Computed values

PET-OMat-S (machine-learned potential) gives the yttrium manganese tantalum germanide YMn3Ta3Ge6 (P6mm, #183) an incompressibility of 125 GPa.
RPBE gives vanadium dioxide(B) (C2/m, #12) ((001)-plane biaxial strain: +1.6%) a D(E) averaged from about 0.4 eV below to about 0.4 eV above EF of 0.418 states/eV per atom, a spin polarization ratio near the Fermi energy of 96.55 % and a largest local magnetic moment (spin contribution) of 1.132 μB.
GFN1-xTB (tight binding) predicts that B5P2As2Sb (I-4m2, #119) has a C44 of 134.9 GPa, a Poisson's ratio (Voigt–Reuss–Hill average) of 0.194, an empirically predicted hardness HV of 17.77 GPa, a longitudinal wave velocity of the polycrystalline aggregate of 7.982 km/s, a shear sound speed (polycrystalline) of 4.920 km/s and a ΘD (elastic) of 683.2 K.
LAK predicts that the Mn-Fe-Ni compound MnFeNi6 (P4/mmm, #123) has a calculated band gap of 0.0 eV.
PBE predicts that IGZO (InGaZnO4) (R3m, #160) has an electron band mass of 0.18 m_0. Experimentally, InGaZnO4 (amorphous) has an electron mass of 0.34 m_e.
PBE predicts that Si5C3Ge2 (Imm2, #44) (under 1.5 GPa pressure) has a D(E) averaged from about 0.2 eV below to about 0.2 eV above EF of 0.177 states/eV per atom.
PBEsol predicts that BaPb3Al2Nb2O12 (I4mm, #107) (remark: doubtful) has a hole effective mass (harmonic mean over directions) of 0.897 m_0.
PBEsol gives zincblende indium(III) nitride a mass per unit volume of 6.878 g cm⁻³, a mean nearest-neighbour distance of 2.162 Å, a length of lattice vector a of 4.992 Å and a ⟨dNN⟩ (In site, 4-fold coordination) of 2.162 Å. In the lab, InN (F-43m) shows a density of 6.97 g/cm³ (cubic, X-ray) and a = 4.98 Å (3C, 298 K).
PET-MAD-S 1.6 (machine-learned potential) gives the calcium cadmium zinc sulfide CaCd3Zn2S6 (P3m1, #156) an E_f of -1.1 eV/atom.
SevenNet-l3i5 (machine-learned potential) gives CaSb2TiS6 (R3, #146) a wavenumber of the lowest-lying optical phonon at the Brillouin zone centre (negative if imaginary) of 52.50 1/cm.
PET-MAD-S 1.6 (machine-learned potential) predicts that GeSi5C5Sn (Pm) (+2% biaxial strain in the (001) plane) has a cell volume per atom of 13 A^3/atom.
PBE+U predicts that the barium lanthanum nickel oxide Ba2La2Ni4O11 (Cmmm, #65) has a cell volume per atom of 13 A^3/atom.
PBE+D3(BJ) predicts that GaSbP2 (P-4m2, #115) (at the lattice parameters of GaAlP2) has a wavenumber of the lowest-lying optical phonon at the Brillouin zone centre (negative if imaginary) of -155.2 1/cm.
AM05 gives the lithium tantalum niobium oxide Li2TaNbO6 (R3, #146) (remark: doubtful: it includes the strain energy of another functional's geometry) an E_f of -2.6 eV/atom.
HSE03 gives the copper aluminum tin oxide CuAlSn2O6 (Pmm2, #25) a magnetization M of 0.0 μB per atom.
PBEsol+D3 predicts that MgZnAs2O7 (C2) (C2 order with 33% unlike pairs) (remark: doubtful: it includes the strain energy of another functional's geometry) has an E − E(C2 order, 100% unlike pairs) of -3.641 meV atom⁻¹.